Ba2CN2BrI (space group Cm) by DFT (r2SCAN) → unit-cell edge length a 10.40 Å, b-axis length 4.714 Å, unit cell dimension c 8.407 Å, density 4.221 g/cm^3, average nearest-neighbor distance 2.293 Å, lattice angle β of the conventional cell 95.43 °
intermetallic TaNbW2Mo8 (space group P-1), +2.4% biaxial strain parallel to (100) by DFT (r2SCAN) → unit-cell edge length a 5.222 Å, b-axis length 6.502 Å, unit cell dimension c 7.097 Å, density 11.86 g/cm^3, average nearest-neighbor distance 2.722 Å, shortest Ta nearest-neighbour distance 2.747 Å
intermetallic ZrNbAl4 (space group F-43m) by DFT (r2SCAN) → unit-cell edge length a 7.363 Å, density 4.859 g/cm^3, average nearest-neighbor distance 2.751 Å, mean Al–neighbor distance (6 nearest neighbors) 2.603 Å
Ga3Al2P2Sb3 (space group R3m) by DFT (r2SCAN) → unit-cell edge length a 4.150 Å, unit cell dimension c 50.91 Å, density 4.530 g/cm^3, average nearest-neighbor distance 2.493 Å, shortest P nearest-neighbour distance 2.373 Å, d_max from P to its first coordination shell 2.490 Å